formula	space group	theory	remark	enthalpy of formation [eV/atom]
Ba2YInSe5	Cmc21	SCAN	-	-1.89
trigonal F12 H24 N6 O12 S3 Sb4	P3	PBE	it relaxed far from the starting structure	-1.23
K3SbS4	Cmc21	r²SCAN+D4	-	-1.07
LiGaO2	Pna21	r²SCAN+rVV10	-	-2.25